DFT results

Calculations on Mg2Rh3Sn2 [R-3m] with DFT (r2SCAN) yield a states at the Fermi level of 0.58 per eV per atom.
Calculations on orthorhombic Sc6Co2Al [Immm] with DFT (r2SCAN) yield a states at the Fermi level of 0.85 per eV per atom.
With DFT (r2SCAN), we obtain for orthorhombic Rb2LaNb2O7 [Cmcm] a states at the Fermi level of 0.10 per eV per atom.
Calculations on tetragonal Gd2Cu2Cd [P4/mbm] with DFT (r2SCAN) yield a states at the Fermi level of 0.73 per eV per atom.